DFT results

bare (100) face of TiN, reaction [CH3O]* + Ru(EtCp)2 → EtCp* + [CH3O]Ru(EtCp) (Ru(EtCp)2 = bis(ethylcyclopentadienyl)ruthenium) at a full inhibitor layer of trimethoxy(propyl)silane (bound by Si(nPr)(OMe)3 → SiC5H13O2* + CH3O*; 1.7 per nm²), surface cell area 1.78 nm², p = 10 Pa / transition-state theory on rev-vdW-DF2//r2SCAN+rVV10 (remark: not checked against measurements; from a constrained structure, not a true saddle; its electronic state is in doubt; the final products' energy is unknown; with estimated vibrations) / log10(r_net / s⁻¹) per site at 150 °C, competing reactions neglected: -67.6 / log10(r_net / s⁻¹) per site at 250 °C, competing reactions neglected: -54.8 / log10(r_net / s⁻¹) per site at 350 °C, competing reactions neglected: -46.1
fluorinated monoclinic ZrO2(-111), with 18.0 F per nm², reaction Zr* + 4 F* + 4 HCl(g) → Zr vacancy + ZrCl4(g) + 4 HF(g) at a top Zr atom (originally bonded to already come out onto the surface, 6.4 Å from its site, and has 6 F), in a rebuilt form of the surface, 1.33 nm² cell / rev-vdW-DF2//r2SCAN+rVV10 (remark: r2SCAN+rVV10 missed its lab check on which materials etch; the surface has many rebuilt forms, and lower ones may exist; the surface is metastable, as it has a lower form) / overall reaction energy, normalized per atom removed: 2.90 eV